Calculated properties

Compound  Symmetry  System  Functional  Remark  Result
gas-phase reaction Rh(iPr-amd)(C2H4)2 + NH3 → Rh(NH2)(C2H4)2 + HiPr-amd  -  iPr-amd: N,N'-diisopropylacetamidinato  transition-state theory on ωB97M(2)//PBE0-D3(BJ)  not checked against measurements; the saddle lies below the separated products; the barrier from the reactants' complex may be much higher  log10 of the pseudo-first-order rate constant in s⁻¹ at 100 Pa of co-reactant and 200 °C -5.2; log10 of the pseudo-first-order rate constant in s⁻¹ at 100 Pa of co-reactant and 300 °C -2.6; log10 of the pseudo-first-order rate constant in s⁻¹ at 100 Pa of co-reactant and 400 °C -0.7
amorphous Si3N4 with 4.3 NH2 and 4.3 NH per nm²  -  reaction Ru(tmm)(CO)3 → Ru(tmm)(CO)2* + CO (Ru(tmm)(CO)3 = tricarbonyl(trimethylenemethane)ruthenium) at a full inhibitor layer of HCOOH (bound by HCOOH + NH2* → CHO2* + NH3; 4.3 per nm²), less one molecule per cell,, 1.16 nm² cell, gas at 10 Pa  transition-state theory on ωB97M-V//r²SCAN+rVV10  not checked against measurements; an unconfirmed saddle; its edge-sharing tetrahedra may be unusually reactive; one patch of a glass that a learned potential made; the separated products may be too high; the slab has a lower form; with estimated vibrations  log10(net TOF / s⁻¹) at 150 °C, without competing reactions -11.4; log10(net TOF / s⁻¹) at 250 °C, without competing reactions -9.3; log10(net TOF / s⁻¹) at 350 °C, without competing reactions -7.8
Cu2O(100) with 5.6×10¹⁴ cm⁻² bridging OH (copper native oxide model)  -  reaction O-H* + Hf(NMe2)4 → O-Hf(NMe2)3* + HNMe2 (Hf(NMe2)4 = tetrakis(dimethylamido)hafnium) at a full inhibitor layer of 3-hexyne (bound by hexyne + H* → C6H11*; 2.8 per nm²), less one molecule per cell,, 1.43 nm² surface unit cell, gas-phase pressure of 10 Pa  transition-state theory on HSE06-D3(BJ)//r²SCAN+rVV10  not checked against measurements; with estimated vibrations  log10(net TOF / s⁻¹) at 150 °C, without competing reactions -4.7; log10(net TOF / s⁻¹) at 250 °C, without competing reactions -5.0; log10(net TOF / s⁻¹) at 350 °C, without competing reactions -5.3
substitutional Mg on the Ta site in amorphous Ta2N  -  mean of the per-site values  PBEsol on r²SCAN geometries  not checked against measurements; a learned potential made the glass; only 2 sites gave a value; sites were chosen for an easy hop of the host's atom  energy barrier for hopping into an adjacent Ta vacancy 0.42 eV; Ea(vacancy hop) − Ea(Ta self-hop), from barrier difference minus vacancy binding -0.59 eV
RuCp2 adsorbed on hydroxylated monoclinic ZrO2(-111), with 4.5 bridging OH per nm²  -  adsorbed without dissociation, 0.75/nm²  ωB97M-V//r²SCAN+rVV10  not checked against measurements  Ead (negative values indicate attraction to the surface) -0.93 eV
RhAl  Pm-3m  O trapped at a vacancy of Al  r²SCAN+rVV10 on rescaled r²SCAN geometries  not checked against measurements  base-10 logarithm of the number of vacancies per host atom needed to bind half of the oxygen atoms at 100 °C -5.1; base-10 logarithm of the number of vacancies per host atom needed to bind half of the oxygen atoms at 400 °C -3.4; base-10 logarithm of the number of vacancies per host atom needed to bind half of the oxygen atoms at 800 °C -2.6
SiBr2Cl2(ads) on the mixed Mo–Si termination of tetragonal MoSi2(110)  -  -  RPBE//rev-vdW-DF2  the same calculation in rev-vdW-DF2 missed its lab check  adsorption energy, with more negative values meaning stronger binding -0.76 eV; ΔEf [HCl(g)/SiH4(g)/HBr(g)/H2(g) reference] -3.44 eV
monoclinic P21/c Hf0.5Zr0.5O2  -  zero external stress, random alloy modelled by one Hf16Zr16O64 SQS  DFT-LDA  not checked against measurements  total energy difference with respect to the polar Pca2_1 polymorph -44.2 meV per formula unit
α-alumina  -  migration of the Si interstitial, path: the lowest for long-range travel, charge +4  GGA-PBEsol  depends on the cell's size; a rival form or path lies close; not checked against measurements  ΔP_min, lowest principal value of the transition-state elastic dipole tensor less the orientational average of the ground-state one (P > 0 for expansion) 0.9 eV; middle eigenvalue of ΔP = P_saddle − ⟨P_ground state⟩, with ⟨ ⟩ the average over orientations (positive for lattice expansion) 8.6 eV; highest principal value of the activation elastic dipole tensor (saddle point minus orientation-averaged ground state, positive for expansion) 16.2 eV
elementary step MoOBr* + * → MoBr* + O* on Mo(321)  -  -  harmonic transition-state theory on RPBE//rev-vdW-DF2  the barrier may be far too high, as the path may not begin at the reactant's lowest pose  log₁₀ of the forward rate constant kf (s⁻¹) at 200 °C 6.9; log₁₀ of the forward rate constant kf (s⁻¹) at 300 °C 7.9; log₁₀ of the forward rate constant kf (s⁻¹) at 400 °C 8.7; base-10 logarithm of the per-site reverse rate constant in s⁻¹ at 300 °C and unit coverages 6.2
amorphous-phase InGaZnO4  -  O atom (neighbours Ga at 1.87 Å (which has 4 O), In at 2.16 Å (5 O), In at 2.21 Å (5 O), In at 2.36 Å (5 O); 2.32 Å from the defect) at interstitial H (charge -1; as H on metal; nearest metals In at 2.1 Å, In at 2.1 Å, Zn at 2.7 Å, Ga at 2.7 Å and In at 2.7 Å)  r2SCAN meta-GGA  not checked against measurements; a learned potential made the glass; usually not the lowest form at this charge; without the cell's charged background, about 0.2 eV higher per unit of positive charge; with the core hole its sign may differ  initial-state O 1s binding energy relative to the average for oxygen in the defect-free film 0.05 eV; O 1s binding energy shift without final-state effects, relative to the same atom in the absence of the defect -0.63 eV
otherwise H-saturated Si(110) surface  -  band of the bend of SiH bonded to Si (mixed with the bend of SiH bonded to three Si; one mode per cell) at the reacting site after the step SiH2CH3* → SiH* + CH4(g) (at two bonded surface atoms (Si-SiH2CH3 and Si-H)), 1.3 nm² surface cell  GGA-PBEsol  the product may have lower forms  harmonic frequency 584 1/cm
the reaction SiCl(CH3)3* → SiCl(CH3)2* + CH3* on Ir(111)  -  -  rev-vdW-DF2  not checked against measurements  ΔE_rxn (species adsorbed separately) -1.06 eV
dissociation of AsF2Cl⁻ into AsFCl⁻ and F in the gas phase  -  -  ωB97M-V//ωB97X-D3(BJ)  not checked against measurements  reaction energy for dissociation at 0 K 4.50 eV
a-InGaZnO (In:Ga:Zn = 5:1:3)  -  In atom (bonded to 5 O at 2.03 to 2.51 Å), quenched sample no. 3, free of defects  r2SCAN meta-GGA  such values missed their lab check, which had only other elements; a learned potential made the glass  ¹¹⁵In quadrupolar coupling constant C_Q -334 MHz; electric-field-gradient (EFG) asymmetry η 0.50
AlH(CH3)F* → AlHF* + CH3* on Al/Ir-terminated IrAl(110)  -  -  RPBE//rev-vdW-DF2  a bond is so stretched that an adsorbate may be little more than its pieces  activation energy from the adsorbed reactant 1.08 eV
SnO2 (P42/mnm) with Zr on 3.12% of the Sn sites (8.6×10²⁰ cm⁻³)  -  periodic array of neutral dopants, at the undoped r2SCAN lattice, no spin-orbit coupling  LAK on r²SCAN geometries  not checked against measurements  calculated Eg (undoped host) 2.192 eV; calculated doped-supercell band gap (filled to empty bands, sampled k-points) 2.325 eV
gas-phase reaction ZrCl3(NHEt) → ZrHCl3 + HN=CHMe  -  -  ωB97M-V//PBE0-D3(BJ)  not checked against measurements; the saddle lies below the separated products  single-step enthalpy barrier at 298 K 158.8 kJ mol⁻¹; Gibbs free energy of activation at 298 K and 1 bar (one step) 163 kJ mol⁻¹; Gibbs free energy of activation at 500 K and 1 bar (one step) 165 kJ mol⁻¹; Gibbs free energy of activation at 700 K and 1 bar (one step) 166 kJ mol⁻¹
cobalt aluminide (CoAl)  No. 221  randomly distributed Al_Co substitutional defects, 2.8 defects per 100 lattice sites, i.e. 6% of the Co sublattice  GGA-PBEsol  -  density 6.10 g/cm3; ΔV/V0 vs. the defect-free crystal with equal site count (uncertainty ≥ 0.5 percentage points) 2.0 %
tetragonal (P42/nmc) HfO2 with Al on 6.25% of the cation sites and Ta on 6.25% of the cation sites  -  clamped to the polar phase's (001) plane at +2% biaxial strain, in its own lowest orientation, one quasi-random Hf28Al2Ta2O64 cell  DFT-LDA  the same calculation in r2SCAN+rVV10 missed its lab check; the tetragonal cell is distorted, and is tetragonal only on average  mean static k value at fixed strain 36.2; zero-frequency out-of-plane permittivity, strain-clamped, with in-plane fourfold axis 37.6; ε_min^S (static, smallest principal value) 17.6; intermediate principal clamped static permittivity ε^S 35.7; largest principal static dielectric constant at fixed strain 55.4
gas-phase ligand exchange InCp + AlH3 → InH + AlH2Cp  -  -  ωB97X-D3(BJ)  -  reaction entropy ΔSr (298 K, 1 bar) 15.5 J/(mol K); ΣZPE(products) − ΣZPE(reactants) -1.4 kJ mol⁻¹
α-cristobalite SiO2(101) surface with 4.9 single silanols/nm²  -  etch step (*O)Si(OH)3 + H3PO4(g) → *OH + Si(OH)3(OPO(OH)2)(g) (H3PO4 breaking the last Si-O back bond; once the site has reacted with 2 H2O), cell area 1.63 nm²  HSE06-D3(BJ)//r²SCAN+rVV10 with a CCSD(T) cluster correction  r2SCAN+rVV10 missed its lab check on barriers  activation energy from the adsorbed state 2.00 eV; transition-state energy relative to the separated reactants 0.66 eV
reaction NH3* + Cl* → NH2* + HCl* on the Rh(211) surface  -  -  harmonic transition-state theory on rev-vdW-DF2  this method missed its lab check on barriers; only an estimate, as no saddle converged; a reactant or product has no intact minimum  log10 of the forward rate constant in s⁻¹ at 200 °C, per site at unit coverages -6.0; log10 of the forward rate constant in s⁻¹ at 300 °C, per site at unit coverages -2.9; log10 of the forward rate constant in s⁻¹ at 400 °C, per site at unit coverages -0.7
amorphous TiO2 with 4.1 OH/nm²  -  MoO2Cl2 adsorbed on a full inhibitor layer of aniline (bound by aniline + OH* → C6H6N* + H2O; 2.7 per nm²), less one molecule per cell,, surface cell area 1.46 nm²  transition-state theory on optB88-vdW//r²SCAN+rVV10  not checked against measurements; one patch of a glass that a learned potential made; with estimated vibrations  molecular desorption activation energy from the local Arrhenius slope at 400 °C 1.43 eV; log10 of the rate constant for non-dissociative desorption in s⁻¹ at 250 °C 4.1; log10 of the rate constant for non-dissociative desorption in s⁻¹ at 400 °C 7.2; log10 of the rate constant for non-dissociative desorption in s⁻¹ at 550 °C 9.1
substrate-free film of 3 cation planes cut parallel to (110) from a halite-type ZnO crystal (Fm-3m)  -  clean slab  r²SCAN+rVV10  this method missed its lab check; it may have no barrier to the lower form; only metastable  Δd_1,2/d_bulk (cation layers counted from the surface, average of both surfaces) -5.5 %
iodine abstraction from adsorbed Al(CH3CH(CH2)CH3)3I by the aluminum/scandium-terminated (111) face of Al3Sc to leave Al(CH3CH(CH2)CH3)3 and I on the surface  -  -  RPBE//rev-vdW-DF2  an adsorbate has partly split  activation energy from the adsorbed reactant 0.06 eV
cleavage of chlorine from surface-bound Ta(CH3)3Cl2, with Ta(CH3)3Cl and Cl both staying adsorbed, on TaSi2(10-12) terminated by silicon  -  -  RPBE//rev-vdW-DF2  the reactant is unbound in this method, so this means little  activation energy from the adsorbed reactant 0.22 eV
a-InGaZnO (In:Ga:Zn = 2:1:1)  -  O atom (bonded to 1 In, 1 Ga and 1 Zn at 1.89 to 2.12 Å), quenched sample no. 3, free of defects  r2SCAN meta-GGA  such values missed their lab check; a learned potential made the glass  C_Q(¹⁷O) 6.54 MHz; electric-field-gradient (EFG) asymmetry η 0.20
gaseous PdCl2(PMe3)  -  name: dichloro(trimethylphosphine)palladium  ωB97M-V//ωB97X-D3(BJ)  -  Pd 4d character of the excess-electron orbital in the relaxed anion 44 %; Cl 3p character of the excess-electron orbital in the relaxed anion 24 %; P 3p character of the excess-electron orbital in the relaxed anion 15 %; P 3s character of the excess-electron orbital in the relaxed anion 8 %; excess-electron MO fraction outside the free atoms' occupied AO shells (optimized anion) 5 %; r_rms of the extra electron's orbital in the relaxed anion 2.1 Å
amorphous HfO2 with 6.7 OH/nm²  -  bis(ethylcyclopentadienyl)ruthenium adsorbed on a full inhibitor layer of bis(dimethylamino)dimethylsilane (bound by SiMe2(NMe2)2 + H* → SiC4H12N* + C2H7N; 1.7 per nm²), surface cell area 1.19 nm²  r²SCAN+rVV10  one patch of a glass that a learned potential made  nearest-neighbor distance from the molecule's H to surface Hf 3.22 Å; z(Ru, precursor) − z(top heavy atom, undisturbed layer) 0.8 Å; Bader net charge of the adsorbate 0.01 e
zirconium trialuminide (ZrAl3)  No. 139  (103) face, outer planes as cut: Zr/Al/Al/Al at depths of 0.0/0.4/0.8/1.2 Å, axes: 4.0 × 4.0 × 17.3 Å  optB88-vdW//rev-vdW-DF2  not checked against measurements  surface energy γ (at mid-range chemical potentials) 1.9 J/m2
wurtzite AlN  P63mc  Ir on Al's site, charge +2, no free-carrier scattering, 1e20 defects/cm³  r²SCAN + T-matrix and Boltzmann transport  this method missed its lab check on dopants that give free carriers; the defect's scattering is probably a little low  κ_lat perpendicular to c at 300 K 98.2 W m-1 K-1; lattice thermal conductivity along the c axis at 300 K 102 W m-1 K-1